## Cu(111) (clean surface), reaction RuO4 → RuO4* (between the inhibitors) at a full inhibitor layer of thiophene (bound by thiophene → C4H3S* + ½ H2; 4.7 per nm²), 1.48 nm² periodic slab model
optB88-vdW//r2SCAN+rVV10 results
remark: not checked against measurements; the adsorbed precursor is ionized, so this holds only at about one per cell; the inhibitors move aside, over an unknown barrier; the top may be a constrained point on the way into the layer
activation energy from the adsorbed state: 0.55 eV

## OH-terminated amorphous HfO2 (6.7 OH nm⁻²), reaction C2H5S* + H2O → EtSH + OH* at a full inhibitor layer of ethanethiol (bound by EtSH + OH* → C2H5S* + H2O; 3.3 per nm²), 1.19 nm² periodic slab model
HSE06-D3(BJ)//r2SCAN+rVV10 results
remark: r2SCAN+rVV10 missed its lab check on layers' densities and losses; one patch of a glass that a learned potential made; the reference surface relaxed to a lower form
ΔE_rxn (separated reactants → adsorbed products): -0.47 eV
ΔE_rxn (separated reactants → separated products): 0.33 eV
by-product desorption energy: 0.81 eV

## Ru(0001) (clean surface), reaction Rh(acac)3 → C15H20O6Rh* + H* (by C-H scission; Rh(acac)3 = tris(acetylacetonato)rhodium), 1.57 nm² periodic slab model
RPBE//r2SCAN+rVV10 results
remark: r2SCAN+rVV10 missed its lab check on barriers; crowded by its periodic images; the adsorbed molecule has a nearly broken bond
activation energy from the adsorbed state: 0.35 eV

## amorphous SiO2 with 4.1 OH per nm², reaction O-[C10H23Si]* + HfCl4 → O-HfCl3* + [C10H23Si]Cl at a full inhibitor layer of (dimethylamino)dimethyl(octyl)silane (bound by SiMe2(nOct)(NMe2) + H* → SiC10H23* + C2H7N; 2.8 per nm²), 1.45 nm² cell, gas at 10 Pa
transition-state theory on HSE06-D3(BJ)//r2SCAN+rVV10 results
remark: not checked against measurements; an unconfirmed saddle; one patch of a glass that a learned potential made; the slab has a lower form; with estimated vibrations
log10 of the forward rate constant from the adsorbed state (s⁻¹) at 250 °C: -10.9